Computed values

Q: What does hybrid DFT (HSE06) give for K2NiF4-type CaNdAlO4 (I4mm) (remark: without spin-orbit coupling)?
A: The HSE06 Fermi surface complexity factor for electrons is 1, the minimum eigenvalue of the electron effective mass tensor at the HSE06 level is 0.49 m₀, the me* (HSE06, heaviest direction) is 0.78 m₀, the min[E_CB2(k) − E_CB1(k)] for k near the CBM (HSE06) is 1.79 eV, the assured Fermi surface complexity factor for electrons from HSE06 is 1 and the assured electron density-of-states effective mass (HSE06) is 0.56 m₀.

Q: What does hybrid DFT (HSE06) give for BeSi4O9 (C2)?
A: The HSE06 Fermi surface complexity factor for electrons is 1, the minimum eigenvalue of the electron effective mass tensor at the HSE06 level is 0.49 m₀, the me* (HSE06, heaviest direction) is 0.53 m₀, the min[E_CB2(k) − E_CB1(k)] for k near the CBM (HSE06) is 1.46 eV, the assured Fermi surface complexity factor for electrons from HSE06 is 1 and the assured electron density-of-states effective mass (HSE06) is 0.51 m₀.